First-principles data

PBEsol run on CdPb2SSe2 in Imm2 finished: formation energy = -0.51 eV/atom
HSE06 run on Cd2OTe in I-42d finished: formation energy = -0.71 eV/atom
optB88-vdW run on GaNi2Sc2 in Immm (remark: doubtful: it includes the strain energy of another functional's geometry) finished: formation energy = -0.65 eV/atom
PBEsol run on BiMoN3 in Cmcm (remark: doubtful: two programs disagree under PBEsol) finished: formation energy = 0.14 eV/atom